{"compound": "Ni substituting for Si at the Σ5 (310)[001] symmetric tilt grain boundary in fluorite CoSi2", "system": "one solute atom per 0.89 nm²", "method": "RPBE", "remark": "not checked against measurements", "E_seg at the most stable segregation site, relative to a substitutional site in bulk CoSi2 (negative if bound) [eV]": -1.33}
{"compound": "aluminum substituted for silicon at the coincidence interface between silicon-terminated CoSi2(111) and nitrogen-terminated WC-structured TaN(0001)", "system": "on the most open Si position, 1 solute per 0.86 nm², 7:12 surface-cell ratio, 10.9° in-plane rotation, TaN under -2.2% and -2.2% strain", "method": "DFT-r2SCAN", "remark": "not checked against measurements; an idealized interface, with no sites tried inside the TaN; a lower structure may exist; the clean interface may be only metastable", "solute segregation energy, referenced to a substitutional site in bulk CoSi2 (negative values favour segregation) [eV]": -0.36}